rev-vdW-DF2 on r²SCAN+rVV10 geometries predicts that one He atom in amorphous SiO2 (remark: not checked against measurements; a learned potential made the glass) has an activation energy for permeation, from the gas phase to the top of the easiest path through the glass (median of 5 cells) of 0.22 eV and a median migration energy Em of 5 model cells (deepest site to the peak of the lowest-barrier path across the glass) of 0.27 eV.

RPBE on r²SCAN+rVV10 geometries gives single Ir atom on freestanding monolayer 1H-MoS₂ with an O_S substitutional defect in the upper face (remark: not checked against measurements) a permeation barrier through the sheet from the upper side, relative to the adsorption site where the atom lands of 2.60 eV and an Eb(bottom→top) through the sheet, referenced to the landing site of 3.17 eV.